First-principles data

Task: estimate the vdW-DF-C09 result for Pb_Ag in LiAgGa2S4 [I-4, no. 82] (1/4 substitution) (remark: doubtful: it includes the strain energy of another functional's geometry).
Answer: substitution energy 1.79 eV

Q: What does vdW-DF-cx give for Re substituting for Si (site 2 of 2) in SiSe2 [P21/c] (1 in 8) (remark: doubtful: it includes the strain energy of another functional's geometry)?
A: The substitution energy is 3.21 eV.

Task: estimate the HSE06 hybrid DFT result for Al_Zn (site 2 of 3) in Ba2Zn4In3Sn [P-4m2, no. 115] (1/16 substitution).
Answer: substitution energy -0.07 eV

Q: What does PET-OMat-S+D3(BJ) (machine-learned potential) give for Si_C in RbC2O2 [P-1, no. 2] (1/12 substitution)?
A: The substitution energy is 0.51 eV.

Q: What does PET-MAD-S 1.6 (machine-learned potential) give for Ti_Zr (site 1 of 2) in HfZrMoN3 [P-6m2, no. 187] (1/8 substitution)?
A: The substitution energy is 0.11 eV.

Task: estimate the DFT-LDA result for Ni_Pt in ZrPtIn [F-43m, no. 216] (1/8 substitution) (remark: doubtful: it includes the strain energy of another functional's geometry).
Answer: substitution energy 1.10 eV

Task: estimate the HSE06 hybrid DFT result for Ga substituting for Ge (4-fold site) in Sr2MgAu4Ge3 [C222] (1 in 9) (remark: doubtful: it includes the strain energy of another functional's geometry).
Answer: substitution energy -0.16 eV

Task: estimate the r2SCAN meta-GGA result for Sb substituting for Si in Zr5Si3N [P63/mcm] (1 in 12).
Answer: substitution energy 0.40 eV